First-principles data

scalar-relativistic LDA run on gallium–selenium neutral-atom pair in isolation, lowest-lying state found, measured from the free-atom dissociation limit (remark: not checked against measurements) finished: interaction energy at a separation of 1.2 Å = 40.43 eV, interaction energy at a separation of 1.3 Å = 24.44 eV, interaction energy at a separation of 1.4 Å = 13.94 eV, interaction energy at a separation of 1.5 Å = 7.005 eV, interaction energy at a separation of 1.6 Å = 2.459 eV, interaction energy at a separation of 1.8 Å = -2.285 eV
scalar-relativistic LDA run on arsenic–silver neutral-atom pair in isolation, lowest-lying state found, measured from the free-atom dissociation limit (remark: not checked against measurements) finished: interaction energy at a separation of 0.8 Å = 444.6 eV, interaction energy at a separation of 0.9 Å = 278.1 eV, interaction energy at a separation of 1 Å = 171.7 eV, interaction energy at a separation of 1.1 Å = 105.4 eV, interaction energy at a separation of 1.2 Å = 64.72 eV, interaction energy at a separation of 1.3 Å = 39.73 eV
scalar-relativistic ωB97M-V run on oxygen–krypton neutral-atom pair in isolation, lowest-lying state found, measured from the free-atom dissociation limit (remark: not checked against measurements) finished: interaction energy at a separation of 1.6 Å = 1.838 eV, interaction energy at a separation of 1.8 Å = 1.211 eV, interaction energy at a separation of 2 Å = 1.218 eV, interaction energy at a separation of 2.2 Å = 0.563 eV, interaction energy at a separation of 2.4 Å = 0.240 eV, interaction energy at a separation of 2.6 Å = 0.087 eV
scalar-relativistic Hartree-Fock run on selenium–tantalum neutral-atom pair in isolation, lowest-lying state found, measured from the free-atom dissociation limit (remark: not checked against measurements) finished: interaction energy at a separation of 0.35 Å = 8521.4 eV, interaction energy at a separation of 0.4 Å = 5792.2 eV, interaction energy at a separation of 0.45 Å = 4076.9 eV, interaction energy at a separation of 0.5 Å = 2935.1 eV, interaction energy at a separation of 0.6 Å = 1542.2 eV, interaction energy at a separation of 0.7 Å = 851.7 eV
scalar-relativistic CCSD(T) run on an isolated pair of neutral Sb and Te atoms, lowest electronic state found, relative to the separate atoms (remark: not checked against measurements) finished: interaction energy at a separation of 1.5 Å = 39.33 eV, interaction energy at a separation of 1.6 Å = 26.02 eV, interaction energy at a separation of 1.8 Å = 10.15 eV, interaction energy at a separation of 2 Å = 2.457 eV, interaction energy at a separation of 2.2 Å = -0.999 eV, interaction energy at a separation of 2.4 Å = -2.273 eV
scalar-relativistic r²SCAN run on an isolated pair of neutral W and Pb atoms, lowest electronic state found, relative to the separate atoms (remark: not checked against measurements) finished: interaction energy at a separation of 1 Å = 349.5 eV, interaction energy at a separation of 1.1 Å = 224.5 eV
scalar-relativistic ωB97M-V run on krypton–molybdenum neutral-atom pair in isolation, lowest-lying state found, measured from the free-atom dissociation limit (remark: not checked against measurements) finished: interaction energy at a separation of 0.7 Å = 737.9 eV, interaction energy at a separation of 0.8 Å = 465.0 eV, interaction energy at a separation of 0.9 Å = 300.6 eV, interaction energy at a separation of 1 Å = 196.1 eV, interaction energy at a separation of 1.1 Å = 129.5 eV, interaction energy at a separation of 1.2 Å = 86.11 eV
scalar-relativistic PBE0 run on nitrogen–phosphorus neutral-atom pair in isolation, lowest-lying state found, measured from the free-atom dissociation limit (remark: not checked against measurements) finished: interaction energy at a separation of 0.8 Å = 67.58 eV, interaction energy at a separation of 0.9 Å = 36.08 eV, interaction energy at a separation of 1 Å = 16.57 eV, interaction energy at a separation of 1.1 Å = 5.149 eV, interaction energy at a separation of 1.2 Å = -1.198 eV, interaction energy at a separation of 1.3 Å = -4.431 eV